DFT results

compound, space group, system, functional, result
Pt7PdGeSi7, Pm, -, DFT-LDA, "near-Fermi-level density of states (DOS, window half-width ≈ 0.4 eV) 0.277 states/eV per atom"
CGe3Si2Sn2, #35, -, GGA-PBEsol, "near-Fermi-level density of states (DOS, window half-width ≈ 0.4 eV) 0.059 states/eV per atom"
PtSeTe, #164, "P-3m1-type order, 50% pairs of dissimilar atoms", r2SCAN+D3(BJ), "near-Fermi-level density of states (DOS, window half-width ≈ 0.4 eV) 0.329 states/eV per atom"
ordered Sn0.75Ge0.25Te2, #10, -, PBE+D3(BJ), "near-Fermi-level density of states (DOS, window half-width ≈ 0.4 eV) 0.558 states/eV per atom"
Al3Co, #136, at the lattice parameters of CoGa3, WC, "near-Fermi-level density of states (DOS, window half-width ≈ 0.4 eV) 0.350 states/eV per atom"
Al6Mn, #63, "(001) plane strained biaxially by +2.25%, remaining dimensions unchanged", GGA-PBEsol, "near-Fermi-level density of states (DOS, window half-width ≈ 0.4 eV) 0.356 states/eV per atom"
Ta7WC6Si2, Cm, +0.8% uniaxial strain along [001], GGA-PBE, "near-Fermi-level density of states (DOS, window half-width ≈ 0.4 eV) 0.385 states/eV per atom; strain energy E_s 0.459 meV per atom; longitudinal stress in uniaxial tension (+) or compression (−) 1.402 GPa"
AlIn5P6, #71, -, TPSS, "near-Fermi-level density of states (DOS, window half-width ≈ 0.4 eV) 0.407 states/eV per atom"